| compound | space group | system | theory | remark | volume [Å³ per atom] |
|---|---|---|---|---|---|
| stannite-type copper zinc germanium sulfide | - | - | HSE | - | 18.9 |
| MgScNi4 | F-43m | - | DFT-LDA | - | 12.4 |
| GdAsO4 | I41/amd | - | SOGGA11 | - | 14.9 |
| CsNaGe2F6 | Pm | - | PBE0-1/3+SOC | - | 24.4 |
| C$_{2}$HgN$_{2}$Te$_{2}$ | P2$_{1}$/c | - | PET-MAD-S 1.6+D3(BJ) (machine-learned potential) | doubtful: it relaxed to a cell whose proportions differ from the given one's by over 8% | 25.0 |
| BaCaSi4 | I-4m2 | - | r²SCAN+SOC | - | 23.1 |
| Co3Si | Pm-3m | - | OFR2 | - | 10.1 |
| GaAl$_{5}$P$_{6}$ | P-4m2 | at 2 GPa | GFN1-xTB (tight binding) | - | 21.0 |
| RbMgSbBr6 | P312 | - | HSE | - | 37.7 |
| TiNb$_{2}$Al$_{9}$ | Fmmm | at 10 GPa | HSE | - | 14.7 |
| PdSiS$_{3}$ | C2/m | - | r²SCAN+rVV10 | - | 20.7 |
| Ir$_{4}$P$_{4}$Te$_{3}$S | R3 | +1.5% biaxial strain in the (0001) plane | HSE | - | 17.9 |